formula & space group & system & theory & remark & CBM effective mass [m_0] \\
\hline
Ba2LaSbO6 & R-3 & +2% biaxial strain in the (0001) plane, other dimensions held & PBE & doubtful & 0.52 \\
Ge$_6$SiO$_8$ & No. 186 & - & PBEsol & doubtful & 0.60 \\
LaLuAl2O6 & P4/mmm & - & PBE & - & 0.53 \\
Sr$_2$Bi$_2$O$_4$BrCl & No. 38 & ε$_{biax}$ = -0.75% in the (001) plane & PBEsol & doubtful & 0.62 \\
Mg$_2$GaAl$_3$O$_8$ & No. 8 & uniaxially strained by +1.5% along [010] & PBEsol & - & 0.33 \\
CuBiBr$_2$I$_2$ & No. 10 & P = 6 GPa & vdW-DF-C09 & - & 0.35 \\
trigermanium tetranitride & No. 159 & - & PBEsol & - & 0.26 \\
Rb$_4$TiPtBr$_{12}$ & No. 164 & - & PBEsol & - & 0.75 \\
KLaTi$_2$O$_6$ & No. 38 & - & PBE & - & 0.97 \\
MgZn$_2$O$_3$ & No. 186 & P = 6 GPa & PBEsol & - & 0.22 \\
PbCdF$_4$ & No. 123 & +3% strain along [110], no Poisson relaxation & PW91 & - & 0.52 \\
ordered Mg$_{0.5}$Zn$_{0.5}$O & No. 156 & uniaxially strained by -1% along [0001] & PBE & - & 0.27 \\
CaAs2O6 & P-31m & - & WC & - & 0.45 \\
ZrSnS3Se & P3m1 & +1.5% uniaxial strain along [1-100] & vdW-DF & doubtful & 0.47 \\
Ga$_2$B$_2$N$_3$As & No. 25 & P = 3 GPa & LDA & doubtful: the gap is so narrow that the bands may be inverted & 0.13 \\
Mo4SSe7 & Pm & +1.5% biaxial strain in the (001) plane, other dimensions held & rev-vdW-DF2 & - & 0.75 \\
GaAl$_2$N$_3$ & No. 186 & - & PBE & - & 0.28 \\
In$_3$Al$_2$GaN$_6$ & No. 157 & - & PBEsol & - & 0.12 \\
AlPN$_2$ & - & 2D slab, ε$_{biax}$ = -0.8% in plane & PBE & - & 0.31 \\
CaAl2HfO6 & Imm2 & +2.4% uniaxial strain along [100], other dimensions held & PBEsol & - & 1.07 \\
In$_4$GaAlN$_6$ & No. 156 & uniaxially strained by +1% along [11$\bar{2}$0] & LDA & - & 0.06 \\
ordered Sn$_{0.125}$Si$_{0.875}$C & No. 8 & +3% [001]/[010] shear strain & LAK & - & 0.37 \\
indium(II) sulfide & - & 2D slab, ε$_{biax}$ = +0.5% in plane & PW91 & doubtful & 0.44 \\
SnSiO4 & P2 & -1% uniaxial strain along [010] & PBEsol & - & 0.45 \\
LaScSi$_2$O$_7$ & No. 5 & - & PBEsol & - & 2.07 \\
GePH$_6$F & - & 2D slab & TPSS & - & 0.62 \\
diantimony trisulfide & - & 2D slab & PBEsol & - & 0.20 \\
KAlSiO$_4$ & No. 159 & - & LDA & - & 0.48 \\
HfSn$_3$O$_8$ & No. 21 & ε$_{biax}$ = -1.5% in the (001) plane & PBEsol & - & 0.32 \\
ordered GaSe$_{0.5}$S$_{0.5}$ & No. 187 & - & optB88-vdW & - & 0.15 \\
In$_2$GaAlO$_6$ & No. 146 & - & r²SCAN & - & 0.24 \\
Zn$_2$As$_3$I & No. 15 & - & PBE & - & 0.24 \\